First-principles data

AgCuAl2, thin film exposing the (110) face, ~8 Å thick, outermost Ag replaced by Au; DFT (LDA) (remark: doubtful); density of states within about 0.2 eV of the Fermi level: 0.355 states/eV per atom